We ran PBEsol ΔSCF on r2SCAN+rVV10 geometries on a surface Hf atom (bonded to 6 O and Cl; 2.9 Å below the surface's top heavy atom; one of 3 alike) of chlorinated monoclinic HfO2(-111), with 2.3 terminal Cl and 6.9 bridging Cl per nm² (remark: its lab check passed, but had no case like this; less sure for a transition metal in a compound) and found that its Hf 4f7/2 core-level shift with respect to the substrate line is 0.20 eV.